First-principles data

With HSE06, we obtain for cubic Mn$_{4}$C in Pm$\bar{3}$m (remark: doubtful) a lowest zone-centre optic mode frequency (negative when imaginary) of 164.1 cm-1.